## infinite-layer CaCuO2, Mo substituting for Cu, 1 of 8 replaced
r²SCAN+SOC results
substitution energy: -1.11 eV

## La6CoZn2 in P-62m, #189, Cu substituting for Zn, 1 of 6 replaced
HSEsol results
density of states within about 0.4 eV of the Fermi level: 0.902 states/eV per atom

## GeSbSe3 in R-3, #148
HSE06+D3(BJ) results
volume: 25.2 Å³/atom

## YPt2Si in Pnma, (100) surface, 7.3 Å film
BLYP results
density of states within about 0.2 eV of the Fermi level: 0.718 states/eV per atom

## BaCuNiF6 in C2, #5
GGA-PBEsol results
largest spin moment on one atom: 1.712 μB

## La2AsSb in P63/mmc, #194, neutral missing La atom, 32-atom supercell, elemental reference states
MACE-MPA-0 (machine-learned potential) results
formation energy: 4.97 eV

## TaIr in Pmma, (100) surface, 6.9 Å film
mBEEF results
density of states within about 0.2 eV of the Fermi level: 1.121 states/eV per atom

## UAuSn in P63/mmc, #194, (11-20) surface plane, 7.5 Å thick film
PET-OMat-S (machine-learned potential) results
surface energy: 0.82 J/m2

## Y3LuCu4C4 in I-42m
PET-OMat-S (machine-learned potential) results
bulk modulus: 119 GPa

## Ti4VPd3 in P4/mmm, #123, (110) surface plane, 6.1 Å thick film
r²SCAN results
remark: doubtful: the average over energy may be far from the value at the Fermi level itself, and can even change the other way
density of states within about 0.2 eV of the Fermi level: 1.158 states/eV per atom

## Co2AlSi2 in P-3m1, #164
r²SCAN+rVV10 results
density of states within about 0.4 eV of the Fermi level: 0.316 states/eV per atom

## NaTaN2 in I-42d, (110) surface, 7.5 Å film
r²SCAN+D3(BJ)-ATM results
electron affinity: 2.66 eV

## Hf2PdH2 in I4/mmm, #139, neutral missing Hf atom, 25-atom supercell, elemental reference states
HSE06 results
remark: doubtful: it includes the strain energy of another functional's geometry
formation energy: 1.41 eV

## Sb4P3Se in Pm
GGA-PBEsol results
volume: 23.1 Å³/atom

## Pb3SnSe4 in I4/mmm, #139, (100) surface plane, 6.1 Å thick film
r²SCAN results
surface energy: 0.13 J/m2

## chromium diphosphide in C2/m, #12, (100) surface plane, 17.6 Å thick film
r²SCAN results
density of states within about 0.2 eV of the Fermi level: 0.322 states/eV per atom